Calculated properties

Task: estimate the RPBE//r2SCAN+rVV10 result for the reaction SiH4(g) + H* → SiH3* + H2(g) (exchange with a surface group; the molecule's Si atom gives one of its own H atoms to the leaving group, and takes the surface's) at a surface Si atom on 4H-polytype SiC(0001) covered by H (0.98 nm² cell) (remark: not checked against measurements; the path's product lies well above the lowest).
Answer: reverse barrier from the adsorbed products 0.12 eV

Q: What does r2SCAN molecular dynamics give for the recoil ejection of H from the surface of rearranged form of amorphous HfO2 with F, then modified (added HF: 5.0 per nm²) (kick along the outward normal to the H atom, which has 1 H-F bond to the surface and lies 2.36 Å below the highest atom, 1.19 nm² cell at 0 K, one trajectory after a recoil of 6.498 eV) (remark: a learned potential made the glass)?
A: The force on hydrogen directed back towards the surface at 1.56 fs is 3.33 eV/Å, the force on hydrogen directed back towards the surface at 3.36 fs is 4.76 eV/Å, the force on hydrogen directed back towards the surface at 5.95 fs is 2.91 eV/Å, the force on hydrogen directed back towards the surface at 10.57 fs is 0.62 eV/Å, the force on hydrogen directed back towards the surface at 17.32 fs is 0.17 eV/Å and the force on hydrogen directed back towards the surface at 26.3 fs is 0.05 eV/Å.

Q: What does HSE06 on r2SCAN geometries give for an O atom (bonded to 3 In; 3.95 Å from the defect) at an O vacancy with one H 4.0 Å away (charge -1; as H on metal; the missing O was bonded to 4 In; the metals nearest to the vacant site are In at 1.7 Å, In at 1.9 Å, In at 2.0 Å, Zn at 3.7 Å and Ga at 3.8 Å) in amorphous In-Ga-Zn oxide (In:Ga:Zn = 4:1:1) (remark: such values missed their lab check; a learned potential made the glass; metals trap two of the electrons, and in HSE06 such forms are almost never as stable as charge +1)?
A: The oxygen-17 quadrupolar coupling C_Q is 4.88 MHz.

Task: estimate the binary-encounter-Bethe (BEB) theory on G0W0 levels//ωB97X-D3(BJ) result for gaseous In(OAc) (name: (acetato)indium) (remark: not checked against measurements).
Answer: ⟨σ_ion v⟩ for Maxwellian electrons at kT_e = 2 eV 3.4e-16 m³/s, ⟨σ_ion v⟩ for Maxwellian electrons at kT_e = 3 eV 2.5e-15 m³/s, ⟨σ_ion v⟩ for Maxwellian electrons at kT_e = 5 eV 1.6e-14 m³/s and ⟨σ_ion v⟩ for Maxwellian electrons at kT_e = 10 eV 8.1e-14 m³/s

Task: estimate the r2SCAN+rVV10//rev-vdW-DF2 result for N2H4* dissociation to NH2NH* + H* on Cl/Rh(211) with 5.6 Cl atoms/nm² (1.07 nm² cell) (remark: not checked against measurements; the slab's lower magnetic state isn't used).
Answer: reaction energy with each species adsorbed separately 0.12 eV

Task: estimate the HISS result for the vacancy-C pair (VAs–CAs) in GaAs (net spin 1 μB at charge +1 and 0 μB at charge 0) (remark: one charge is never the lowest (negative U); other motions may carry the capture; one vibration describes it poorly; from an extrapolated curve; such barriers missed their lab check, and real ones can be far lower).
Answer: electron capture barrier from Marcus theory (initial charge state +1) 0.10 eV

Q: What does r2SCAN+rVV10//rev-vdW-DF2 give for Si2H6_ads + Cl_ads → SiH3SiH2_ads + HCl_ads on mixed Co/Si-terminated CoSi(100) pre-covered with 8.5 Cl per nm² (1.17 nm² cell) (remark: not checked against measurements; the surface itself rearranges; it may split as it lands; the layer rearranges into a higher form than its reference, and a lower one may exist; the slab's lower magnetic state isn't used)?
A: The reaction energy with each species adsorbed separately is -0.03 eV.

Task: estimate the r²SCAN result for diffusion of interstitial Pt in tetragonal Nb4N3 in No. 139.
Answer: QB(Pt, TS) from Bader charge analysis -1.22 e, transition-state platinum magnetic moment 0 μB, relaxation volume ΔV_rel at the transition state 20.3 Å3, shortest Pt-N interatomic distance at the saddle point 2.23 angstrom and shortest Pt-Nb interatomic distance at the saddle point 2.36 angstrom